Calculated properties

Task: estimate the ωB97X-D3(BJ) result for the product complex for the gas-phase ligand-exchange reaction Rh(CH2CHCH2)3 + GeH4 → RhH(CH2CHCH2)2 + GeH3CH2CHCH2 (S = 0).
Answer: length of the Rh–C bond that is cleaved in the reaction 2.23 Å, Rh-C Mayer bond order (bond broken by the reaction) 1.03, length of the Ge–H bond that is cleaved in the reaction 2.69 Å, Ge-H Mayer bond order (bond broken by the reaction) 0.04, d(Rh–H) for the bond formed by the reaction 1.57 Å and Mayer bond index of the Rh-H bond that the reaction creates 0.74

Q: What does ωB97X-D3(BJ) give for the product complex of the gas-phase protolysis Rh(EtCp)(chd) + N2H4 → Rh(NH2NH)(chd) + EtCpH (singlet; EtCpH: 1-ethylcyclopentadiene, chd: 1,3-cyclohexadiene)?
A: The length of the Rh–C bond that is cleaved in the reaction is 2.23 Å, the Rh-C Mayer bond order (bond broken by the reaction) is 1.00, the length of the H–N bond that is cleaved in the reaction is 2.39 Å, the H-N Mayer bond order (bond broken by the reaction) is 0.00, the d(Rh–N) for the bond formed by the reaction is 2.04 Å and the Mayer bond index of the Rh-N bond that the reaction creates is 1.10.

Task: estimate the ωB97X-D3(BJ) result for an intermediate of the gas-phase ligand exchange Rh(EtCp)(cod) + AlH3 → RhH(cod) + AlH2(EtCp) (singlet, with both the old and the new bonds; cod: 1,5-cyclooctadiene).
Answer: length of the Rh–C bond that is cleaved in the reaction 2.26 Å, Rh-C Mayer bond order (bond broken by the reaction) 0.68, length of the Al–H bond that is cleaved in the reaction 1.75 Å, Al-H Mayer bond order (bond broken by the reaction) 0.43, d(Rh–H) for the bond formed by the reaction 1.63 Å and Mayer bond index of the Rh-H bond that the reaction creates 0.53

Task: estimate the ωB97X-D3(BJ) result for the product-complex minimum on the gas-phase potential energy surface for the protolysis Rh(CH2CHCH2)3 + CH3SH → Rh(CH2CHCH2)2(CH3S) + CH3CHCH2 (S = 0).
Answer: length of the Rh–C bond that is cleaved in the reaction 2.25 Å, Rh-C Mayer bond order (bond broken by the reaction) 0.94, length of the H–S bond that is cleaved in the reaction 3.81 Å, H-S Mayer bond order (bond broken by the reaction) 0.00, d(Rh–S) for the bond formed by the reaction 2.37 Å and Mayer bond index of the Rh-S bond that the reaction creates 0.86